formula & method & remark & result \\
\hline
P43212 Y2Ge2O7(100) on Pnma SrY2O4(100) & r2SCAN+rVV10 & - & interfacial work of separation 1.20 J m⁻²; shortest interatomic distance across the interface 2.17 angstrom; interface dipole 1.59 eV \\
Im$\bar{3}$m Cr(110)/P$\bar{3}$m1 TiS$_{2}$(0001) & r2SCAN+rVV10 & this method failed a lab check: work of separation & interfacial work of separation 2.38 J m⁻² \\
P6/mmm LaGa$_{2}$(0001)/P6$_{3}$/mmc V$_{2}$AlC(0001) & r2SCAN+rVV10 & - & interfacial work of separation 3.90 J m⁻²; shortest interatomic distance across the interface 2.47 angstrom; contact potential -0.61 eV \\
R-3m RbSmSe2(10-14) on Cmce Ba5Sb4(001) & r2SCAN+rVV10 & - & interfacial work of separation 0.46 J m⁻²; shortest interatomic distance across the interface 3.19 angstrom; interface dipole 0.54 eV \\
I4/mcm Ta$_{2}$Ni(211)/Fm$\bar{3}$m PtSn$_{2}$(110) & r2SCAN+rVV10 & - & interfacial work of separation 3.12 J m⁻²; shortest interatomic distance across the interface 2.57 angstrom; contact potential -0.19 eV \\
Fd$\bar{3}$m LaRh$_{2}$(110)/F$\bar{4}$3m SiC(110) & r2SCAN+rVV10 & this method failed a lab check: work of separation & interfacial work of separation 3.51 J m⁻² \\
P4/mmm FePt(100)/R$\bar{3}$c LaAlO$_{3}$(10$\bar{1}$4) & r2SCAN+rVV10 & this method failed a lab check: work of separation & interfacial work of separation 1.64 J m⁻² \\
F$\bar{4}$3m ZnSe(100)/P4$_{2}$/nmc ZrO$_{2}$(001) & r2SCAN+rVV10 & - & interfacial work of separation 0.45 J m⁻²; shortest interatomic distance across the interface 2.02 angstrom; interface dipole 0.73 eV \\